Simulation summary

## carbon in −0.5%-strained Al17Ga31N48
VASP (PBEsol, Makov-Payne) results
(+/−) depth: -0.439 eV
correlation energy U: 0.956 eV
optical ionisation energy: 0.652 eV

## carbon in +1%-strained Al36Ga12N48
VASP (PBEsol, Makov-Payne) results
(+/−) depth: 0.334 eV
correlation energy U: -0.238 eV
optical ionisation energy: 1.85 eV

## sulfur in −2%-strained Al39Ga9N48
HSE (32% exact exchange) with Kumagai-Oba charge correction results
(+/−) depth: 0.309 eV
correlation energy U: 0.218 eV

## selenium in +2%-strained Al32Ga16N48
VASP (PBEsol, Makov-Payne) results
(+/−) depth: -0.471 eV
optical ionisation energy: 0.652 eV

## selenium in +1%-strained Al48N48
HSE (32% exact exchange) with Kumagai-Oba charge correction results
(+/−) depth: 0.360 eV
correlation energy U: 0.445 eV
optical ionisation energy: 1.25 eV

## sulfur in −1%-strained Al40Ga8N48
VASP (PBEsol, Makov-Payne) results
(+/−) depth: -0.297 eV
correlation energy U: 0.699 eV
optical ionisation energy: 0.651 eV